Simulation summary

When C₉H₁₆ClNO₅ (P-1, No. 2) is calculated with r2SCAN+rVV10, the electrons per atom (filled shells, N 2p) is 3.8, the band centre from the valence band top (filled shells, N 2p) is -8.30 eV, the electrons per atom (filled shells, Cl 3p) is 5.6 and the band centre from the valence band top (filled shells, Cl 3p) is -1.89 eV.